Q: What does harmonic transition-state theory on optB88-vdW//rev-vdW-DF2 give for the reaction SiH2OH* → SiH2* + OH* on Si-terminated tetragonal WSi2(112) (remark: the same calculation in rev-vdW-DF2 missed its lab check on barriers)?
A: The log10 k<sub>fwd</sub> (s⁻¹) at 200 °C is 12.2, the log10 k<sub>fwd</sub> (s⁻¹) at 300 °C is 12.3, the log10 k<sub>fwd</sub> (s⁻¹) at 400 °C is 12.4 and the log10 of the reverse rate constant in s⁻¹ at 300 °C, per site at unit coverages is 8.1.

Q: What does HSE06 give for C<sub>O</sub> in monoclinic HfO<sub>2</sub> (P2<sub>1</sub>/c) (charge -1, spin 1/2, on the O site with 4 Hf at a mean 2.20 Å, about C1 symmetry, nucleus: Hf with 6 O at 2.08 to 2.24 Å and 1 C at 2.20 Å, 2.2 Å from the atom with the most spin) (remark: this charge is never the stable one; the isotropic part lacks core polarization)?
A: The isotropic component of the ¹⁷⁷Hf hyperfine tensor is -19.3 MHz and the ¹⁷⁷Hf anisotropic hyperfine parameter b (A∥ = a + 2b) is -0.76 MHz.

Q: What does PBEsol ΔSCF on r²SCAN+rVV10 geometries give for a Sn atom (bonded to 4 Cl, and to O of the surface) of intact adsorbed SnCl4 on (101)-oriented α-cristobalite SiO<sub>2</sub> with a single-silanol surface concentration of 4.9 × 10¹⁴ cm⁻² (0.61 nm⁻² coverage) (remark: not checked against measurements)?
A: The Sn 3d5/2 core-level shift with respect to Sn bound to 4 Cl atoms in gaseous SnCl<sub>4</sub> is -1.09 eV.

Q: What does ωB97M-V without VV10//ωB97X-D3(BJ) give for gaseous Co(C2Me2)(CO)(NO) (name: (2-butyne)(carbonyl)(nitrosyl)cobalt) (remark: spin-contaminated)?
A: The permanent dipole moment (PDM) is 3.02 D.

Q: What does ωB97M-V//r²SCAN+rVV10 with a CCSD(T) cluster correction give for the reaction SiH4(g) + H* → SiH3* + H2(g) (exchange with a surface group; the molecule's Si atom gives one of its own H atoms to the leaving group, and takes the surface's) at a surface Ge atom on H-terminated Ge(001)-(2×1) (lateral cell area of 2.56 nm²) (remark: not checked against measurements)?
A: The adsorption energy prior to reaction, negative for binding is -0.27 eV, the reaction energy after desorption of the gaseous product, relative to the separated reactants is -0.28 eV, the pre-desorption reaction energy, from separated reactants to adsorbed products is -0.32 eV and the desorption energy of the gas-phase product is 0.04 eV.

Q: What does LAK on r²SCAN geometries give for a Zn atom (bonded to 4 O; 3.58 Å from the defect) at an O vacancy (charge +2; the missing O was bonded to 1 In, 1 Ga and 1 Zn; nearest metals Zn at 1.7 Å, In at 2.1 Å, Ga at 2.9 Å, Zn at 3.2 Å and Zn at 3.5 Å) in non-crystalline InGaZnO<sub>4</sub> formed by cooling at 270 kelvin per picosecond (remark: such values missed their lab check; a learned potential made the glass; includes a lasting rearrangement of the glass)?
A: The QCC C_Q for Zn-67 is -18.9 MHz.

Task: estimate the r2SCAN result for N<sub>i</sub> in Ir-Al compound IrAl (Pm-3m) (at 1 bar N<sub>2</sub>, assuming no compound formation) (remark: not checked against measurements; the real crystal is probably full of vacancies, unlike this ideal one).
Answer: log10 of the nitrogen solubility (atoms per host atom) at 100 °C -49.1, log10 of the nitrogen solubility (atoms per host atom) at 400 °C -28.9 and log10 of the nitrogen solubility (atoms per host atom) at 800 °C -19.4

Q: What does PBE0-D3(BJ)//ωB97X-D3(BJ) give for the gas-phase dissociative ionization e⁻ + AlCl2(OtBu) → AlCl(OtBu) + Cl⁺ + 2 e⁻ (remark: not checked against measurements)?
A: The thermodynamic threshold (T = 0 K) is 17.87 eV.

Q: What does HSE06 give for Ir<sub>i</sub> in Si (q = 0, S = 1/2, approximate Cs symmetry)?
A: The sum of Ir atomic spin populations is 0.19 electrons and the sum of Si atomic spin populations is 0.81 electrons.

Q: What does r²SCAN+rVV10//rev-vdW-DF2 give for decomposition of adsorbed CCC to adsorbed C2 and adsorbed atomic carbon on Al/Co-terminated CoAl(110) (remark: the same calculation in rev-vdW-DF2 missed its lab check; the energy of spin polarization is rev-vdW-DF2's; the program warned about an electronic state; the slab's lower magnetic state isn't used)?
A: The activation energy from the adsorbed reactant is 1.14 eV.

Task: estimate the r2SCAN result for Ge<sub>Si</sub> in beta-Si<sub>3</sub>N<sub>4</sub> (P6<sub>3</sub>/m) (net magnetization 1 μB (q = -1), 0 μB (q = -2)) (remark: one charge is never the lowest (negative U); it has rearranged away from the named sites; one vibration describes it poorly; such values missed their lab check).
Answer: S (q = -1, from the q = -2 geometry) 41, effective phonon energy ħΩ in charge state -1, along the -1/-2 configuration coordinate 36 meV, S (q = -2, from the q = -1 geometry) 96, effective phonon energy ħΩ in charge state -2, along the -1/-2 configuration coordinate 26 meV and free-to-bound emission linewidth at 0 K (hole capture in charge state -2) 0.46 eV

Task: estimate the ωB97M-V/C-PCM//B3LYP-D4 result for aqueous Si–C bond cleavage by H2O, assisted by NH<sub>3</sub>, in the low-k organosilicate model cluster SiF<sub>3</sub>-CH<sub>3</sub> (1 M etchant, 3 more waters treated explicitly, associative channel, distinct from the lowest-lying path found) (remark: this method missed its lab check).
Answer: activation free energy at 25 °C (largest rise from the reactants or any earlier minimum) 142.7 kJ mol⁻¹